First-principles data

According to RPBE//r2SCAN+rVV10, the reaction O-GaEt2* + H2O → O-GaEt(OH)* + C2H6 (co-reactant's ligand exchange; following O-H* + GaEt3 → O-GaEt2* + C2H6; the grafted Ga is bonded to one O and one OH of the surface) on hydroxylated ZnO (wurtzite) (0001), 5.6 bridging OH/nm^2 (1.08 nm² cell) (remark: not checked against measurements; the polar slab has an unscreened field) has an adsorption energy of the reactant before it reacts (negative values mean binding) of -0.80 eV, an overall reaction energy, from separated reactants to separated products of -1.49 eV, an E_rxn at the most stable site found (separated products vs. separated reactants) of -1.60 eV, an energy change from separated reactants to products still adsorbed on the surface of -1.13 eV and an energy needed to release the adsorbed product into the gas phase of -0.36 eV.
According to optB86b-vdW on r2SCAN geometries, Cu dissolved in osmium (Os) (P6_3/mmc) (remark: the same calculation in r2SCAN missed its lab check on differences between solutes) has an equilibrium activation energy for diffusion by the vacancy mechanism, relative to its most stable site of 5.75 eV.
According to r2SCAN meta-GGA, an In atom (bonded to 5 O; 3.87 Å from the defect) at interstitial H (charge -1; as H on metal; nearest metals Zn at 1.6 Å, Ga at 1.8 Å, Ga at 2.7 Å, In at 3.1 Å and Ga at 3.3 Å) in amorphous InGaZnO4 (remark: not checked against measurements; a learned potential made the glass; usually not the lowest form at this charge; without the cell's charged background, about 0.2 eV higher per unit of positive charge; with the core hole its sign may differ) has an initial-state contribution to the In 1s binding energy shift from the average over In atoms in the defect-free film of 0.26 eV and an initial-state In 1s core-level binding energy shift relative to the same atom in the defect-free structure of -0.13 eV.
At the PBEsol ΔSCF on HSE06 geometries level, a Si atom (bonded to 1 H at 1.55 Å, 2 O at 1.71 to 1.73 Å and 2 Si at 2.36 to 2.43 Å; bonded to the added H; 0.3 Å into the Si from the Si/SiO2 interface at the channel's upper face) at interstitial H (charge -1; 0.4 Å into the Si from the Si/SiO2 interface at the channel's upper face) in a stack of HfO2/SiO2 on Si(001) (remark: atoms' shifts narrowly missed their lab check; one small model of the interface; the frozen core made Si's shifts 12% too large in test molecules) shows a Si 2p core-level binding-energy shift ΔEB from the average peak position inside the pristine silicon of 0.79 eV, a Si 2p core-level shift in the initial-state approximation, relative to the average for atoms inside the silicon in the absence of the defect of 0.23 eV and a Si 2p final-state shift, referenced to the mean peak position in the interior of the pristine Si of 0.56 eV.
At the HSE06 ΔSCF on r2SCAN geometries level, vanadium at the Sn position in rutile tin(IV) oxide (charge +1, atom: Sn with 6 O at 2.03 to 2.15 Å, 3.2 Å from the defect) (remark: such values missed their lab check, which had only other elements) shows a Sn 3d core-level shift relative to the perfect crystal of 0.55 eV.
According to RPBE on r2SCAN geometries, vacancy-mediated Cu diffusion in divanadium nitride (V2N) (P-31m) (on V's site, paired with a vacancy of V) (remark: not checked against measurements; activation energies built on it missed their lab check) has an activation energy for migration within the (001) plane of 2.65 eV, an upper bound on the 3D migration barrier of 2.71 eV and a maximum saddle-point energy of the dopant-moving jumps, with the lowest dopant–vacancy pair as zero of 0.71 eV.
According to r2SCAN+rVV10//rev-vdW-DF2, the reaction Ru(MeCp)* + H* → Ru* + MeCpH* on Ru(0001) (MeCpH: 1-methylcyclopentadiene) (remark: this method puts whole depositions too far uphill) has a surface reaction energy ΔE, each adsorbate in its own cell of 0.74 eV.
At the scalar-relativistic r2SCAN level, an isolated neutral Mg–La atom pair (lowest electronic state found, spin-unrestricted) shows a number of excess majority-spin electrons at a distance of 1.2 Å of 5, a number of excess majority-spin electrons at a distance of 1.3 Å of 3, a number of excess majority-spin electrons at a distance of 1.4 Å of 3, a number of excess majority-spin electrons at a distance of 1.5 Å of 3, a number of excess majority-spin electrons at a distance of 1.6 Å of 3 and a number of excess majority-spin electrons at a distance of 1.8 Å of 1.
According to ωB97M-V//ωB97X-D3(BJ), the vapor-phase conversion of MoO2F2 and SiH3 into MoO2F and SiH3F by an abstraction mechanism (remark: this method missed its lab check on transition metals' reaction enthalpies) has an enthalpy change from reactants to products at 298 K of -91.1 kJ/mol, a reaction Gibbs energy ΔrG at 100 °C and 1 bar of -96.9 kJ/mol, a reaction Gibbs energy ΔrG at 200 °C and 1 bar of -98.1 kJ/mol, a reaction Gibbs energy ΔrG at 300 °C and 1 bar of -99.2 kJ/mol and a reaction Gibbs energy ΔrG at 400 °C and 1 bar of -100.2 kJ/mol.
According to DFT (PBEsol), the band of the C-C stretch of CH3 bonded to C (mixed with the skeletal bend at Zn bonded to C and two O; one mode per cell) at the reacting site after the step O-H* + ZnEt2 → O-ZnEt* + C2H6 on (-111) facet of monoclinic HfO2 hydroxylated to 2.3 terminal and 2.3 bridging OH sites per nm² (1.3 nm² cell) (remark: not checked against measurements; the product may have lower forms) has an infrared intensity I⊥ (per cell, field perpendicular to the surface plane) of 0.0 km/mol.
At the rev-vdW-DF2 level, Al(C2H5)2Cl adsorbed on Al/Sc-terminated Al3Sc(111) shows a vibrational zero-point energy change accompanying adsorption of -0.03 eV, an adsorbate net charge from Bader charge analysis of -0.47 e, an adsorption-induced work function shift Δφ for a surface area of 1.16 nm² per adsorbate of -0.01 eV and a largest harmonic frequency of the adsorbed species of 2987 1/cm.
At the PBE0-D3(BJ) on r2SCAN+rVV10 geometries level, the reaction Si-CH3 + H2S → Si-SH + CH4 of one molecule with one Si-CH3 bond in amorphous hydrogenated silicon carbonitride (a-SiCN:H) containing 39 at.% hydrogen (Si36N22C28H54 model) (at one 1.87 Å bond picked as typical, with the attacked Si bonded to 1 H and 3 C, and the leaving C to 3 H and 1 Si at angles of 105°, 113° and 114° to the bond) (remark: not checked against measurements; the glass is a bond-switching model) shows an encounter complex energy relative to the infinitely separated molecule and glass of -0.38 eV.